Simulation summary

CCO* → C2* + O* on Ir(100)
functional: r²SCAN+rVV10//rev-vdW-DF2
remark: not checked against measurements
energy of reaction with all species adsorbed separately: 0.92 eV